Computed values

r2SCAN+D3(BJ) gives the (0001) 4H-Ge surface in P6_3/mmc (slab thickness 13.1 Å, H-passivated) an IP of 4.50 eV.
PBE+D3(BJ) predicts that Sn4S5Se3 in P3m1 has a lattice parameter a of 3.730 Å and a unit-cell parameter c of 23.65 Å.